Simulation summary

Q: What does a mean-field microkinetic model on optB88-vdW//rev-vdW-DF2 (worse than guessing on published processes) give for Rh growth on Rh(111) by thermal ALD with the Rh(C2H4)2(acac)–O2–NH3 pulsing sequence (doses: 10 Pa for 2 s then 100 Pa for 10 s then 100 Pa for 10 s, with 5 s purges, acac: acetylacetonate) (remark: this model missed its lab check; depends on steps whose barriers are unknown; the model has no sink for the precursor's carbon, so any that stays limits growth; no growth of Rh, with solid RhO2 favoured; that may be false, as this functional puts deposition too far uphill)?
A: The net growth per cycle (GPC) of Rh at 100 °C is 0.086 atoms/nm².